Within r²SCAN, CuPS (Pnma, #62) is found to have a density of electronic states g(E) within roughly 0.4 eV on either side of the Fermi level of 0.079 states/eV per atom.
Within HSE, Co2N (Pnnm, #58) (remark: without LO-TO splitting) is found to have a top zone-centre optical mode of 647 cm⁻¹.
CoPSe (Pmn21, #31) was studied in HSE (remark: doubtful: it includes the strain energy of another functional's geometry), where its formation enthalpy equals -0.47 eV/atom.
Ag5Ti (P4/mmm, #123) (in the HfAg5 lattice) was studied in r²SCAN, where its theoretical E_g equals 0.00 eV.
Within r²SCAN, MgPbSSe (R3m, #160) is found to have a density ρ of 6.054 g cm⁻³, a mean NN distance of 2.783 angstrom, an a-axis length of 4.010 angstrom, a c-axis lattice parameter of 20.24 angstrom and a mean bond length between the Mg site and its 6 nearest neighbours of 2.729 angstrom.
Within LDA (VWN), Y2Cs2S3Te (P3m1, #156) is found to have an electron band mass of 0.50 m_e.
Within GGA-PBEsol, Cd4K2RbCsAs4 (C2/m, #12) (+1.2% strain applied along the [001] axis) is found to have an atomic volume of 31.2 Å³/atom.
Within rev-vdW-DF2, HfGe2 (P6222, #180) (remark: without LO-TO splitting) is found to have a top zone-centre optical mode of 212 cm⁻¹.
Within GGA-PBEsol, AlWMo2 (P4/mmm, #123) is found to have a density of electronic states g(E) within roughly 0.2 eV on either side of the Fermi level of 0.973 states/eV per atom, a ⟨v_F⟩ of 3.161 10⁵ m/s, a modulus of rigidity (Hill average) of 82.41 GPa, a polycrystalline Young's modulus (Hill) of 221.4 GPa, an elastic tensor component C11 of 312.5 GPa and an elastic tensor component C12 of 186.7 GPa.
CsScO2 (P4/nmm) was studied in r²SCAN (remark: doubtful: two programs disagree under PBEsol), where its lattice thermal conductivity parallel to c (300 K) equals 1.677 W m-1 K-1.
NbGaO4 (P2/c, #13) was studied in GGA-PBEsol (remark: doubtful), where its reciprocal of the direction-averaged inverse hole effective mass equals 2.085 m_e.
Within HSE12s, Zn3YMg2 (P4/mmm, #123) (remark: without LO-TO splitting) is found to have a top zone-centre optical mode of 244 cm⁻¹.
In2Cu2Pd2TiZr (P-4m2, #115) was studied in r²SCAN (remark: without LO-TO splitting), where its top zone-centre optical mode equals 218 cm⁻¹.
SnC5Si2 (I-4) was studied in r²SCAN, where its reciprocal of the direction-averaged inverse hole effective mass equals 0.430 m_e.
NiBaCl6 (R-3m, #166) was studied in PET-OMAD-S (machine-learned potential), where its atomic volume equals 23.3 Å³/atom.
Within r2SCAN+D3(BJ), CuCl3 (C2/m, #12) (remark: not the ground state) is found to have a net magnetization of 0.50 μB/atom.
GaZn2BaGe (I-4m2, #119) was studied in HSE (remark: doubtful: it includes the strain energy of another functional's geometry), where its formation enthalpy equals -0.32 eV/atom.
ZnCuLa2 (Pmm2, #25) was studied in PET-OMat-S (machine-learned potential), where its formation enthalpy equals -0.22 eV/atom.
Within PET-OMat-S (machine-learned potential), Al4Ni3Ru (Im-3m, #229) is found to have an atomic volume of 12.4 Å³/atom.
Within LDA (VWN), InZrLu2 (P4/mmm, #123) (in the Sc2ZrIn lattice) is found to have a density of electronic states g(E) within roughly 0.2 eV on either side of the Fermi level of 0.970 states/eV per atom.
Within GGA-PBEsol, AlPd6Ta (P4/mmm, #123) (remark: without LO-TO splitting) is found to have a top zone-centre optical mode of 238 cm⁻¹.
Within r2SCAN+D3(BJ), TaLaBa2O6 (C2/m, #12) (under biaxial strain of -1% in the (001) plane) is found to have an E(ε) − E(0) of 1.841 meV per atom and a mean biaxial stress (tension positive) of -1.849 GPa.
Ti6GeSi2 (P-62m, #189) was studied in HSE, where its formation enthalpy equals -0.72 eV/atom.
Within rVV10, Zr2NbS3Te3 (Cm, #8) is found to have a formation enthalpy of -1.07 eV/atom.
Within r²SCAN, TiNbN2 (Pmc21, #26) is found to have a density of electronic states g(E) within roughly 0.2 eV on either side of the Fermi level of 0.581 states/eV per atom.
AlHg2CuS4 (I-4, #82) was studied in r2SCAN+D4, where its atomic volume equals 21.6 Å³/atom.
Within GGA-PBEsol, Ga3BN2P2 (P-4m2, #115) is found to have a modulus of rigidity (Hill average) of 91.80 GPa, a polycrystalline Young's modulus (Hill) of 227.6 GPa, an elastic tensor component C11 of 288.1 GPa, an elastic tensor component C12 of 45.96 GPa and an elastic tensor component C13 of 104.3 GPa.
Within GAM, InPdPtZr (Imm2, #44) is found to have a density of electronic states g(E) within roughly 0.4 eV on either side of the Fermi level of 0.610 states/eV per atom.
Within r2SCAN+D3(BJ), Sb2Se2Te (R-3m) (at 6 GPa) is found to have an a-axis length of 4.001 angstrom, a c-axis lattice parameter of 27.77 angstrom, a density ρ of 6.846 g cm⁻³, a mean NN distance of 2.821 angstrom, a shortest Te–X distance (X in the first shell) of 3.062 angstrom and a first-shell Te bond distance (max.) of 3.062 angstrom. Measurements on Sb2Se2Te (tetradymite type, R-3m) at ambient pressure find a = 4.115 Å.
Within HSE, IrCuS2 (R-3m, #166) is found to have an atomic volume of 18.5 Å³/atom.
Fr2TlInBr6 (Fm-3m) was studied in HLE16, where its reciprocal of the direction-averaged inverse hole effective mass equals 0.876 m_e.
ZnMnHg2S2Se2 (P1, #1) (under biaxial strain of +1.5% in the (001) plane) was studied in LDA, where its theoretical E_g equals 0.20 eV.